Calculated properties

According to r2SCAN, CsPu(PO4)2 (P-3) has a saturation magnetic polarisation J_s of 0.17 T. According to r²SCAN+U, MgMn8Si10O30 (P1) has a saturation magnetic polarisation J_s of 0.21 T. According to r²SCAN+U, Ba2NpRuO6 (Fm-3m) has a saturation magnetic polarisation J_s of 0.079 T and an electron spin polarisation at ε_F of 100 %. According to r2SCAN, Ni14CuAs (Amm2) has a saturation magnetic polarisation J_s of 0.59 T and an electron spin polarisation at ε_F of -66 %. At the r2SCAN level, Co2Ni9Pd (P4/mmm) shows a saturation magnetic polarisation J_s of 0.97 T and an electron spin polarisation at ε_F of -74 %. At the r²SCAN+U level, RbCaCeBr6 (P-31c) shows a saturation magnetic polarisation J_s of 0.032 T. According to r2SCAN, Cr2AlB6 (P6/mmm) has a saturation magnetic polarisation J_s of 0.57 T and an electron spin polarisation at ε_F of 24 %. According to r2SCAN, CaLa12Ni6 (Im-3) has a saturation magnetic polarisation J_s of 0.034 T and an electron spin polarisation at ε_F of 4 %. According to r2SCAN, cerium diphosphide (Cc) has a saturation magnetic polarisation J_s of 0.17 T. At the r2SCAN level, PbNp(PO4)2 (R-3) shows a saturation magnetic polarisation J_s of 0.22 T. According to r²SCAN+rVV10, InPuSn2Br8 (P2/m) has a saturation magnetic polarisation J_s of 0.14 T. According to r²SCAN+U+rVV10, Na3VCl6 (C2) has a saturation magnetic polarisation J_s of 0.098 T.